Calculated properties

1. Bi segregated at the Σ9 (221)[1$\bar{1}$0] symmetric tilt grain boundary in fcc Au, substitutional at the most open Au site, one solute per 0.77 nm²: r2SCAN (remark: this method missed its lab check) E$_{seg}$ vs. substitutional solute in bulk Au (E$_{seg}$ < 0: segregation favored) -0.49 eV